Calculations on tetragonal Sr5O4 in I4/m, #87 with r²SCAN yield a 2p orbital population per O atom (occupied states) of 5.4 and a centre of gravity of the occupied O 2p states with respect to the top of the valence band of -4.56 eV.
With r²SCAN+rVV10, we obtain for triclinic C14H18BrNO3 in P-1, #2 a 2p orbital population per C atom (occupied states) of 2.7, a centre of gravity of the occupied C 2p states with respect to the top of the valence band of -5.70 eV, a 1s orbital population per H atom (occupied states) of 0.7, a centre of gravity of the occupied H 1s states with respect to the top of the valence band of -5.94 eV, a 2p orbital population per O atom (occupied states) of 4.4 and a centre of gravity of the occupied O 2p states with respect to the top of the valence band of -4.89 eV.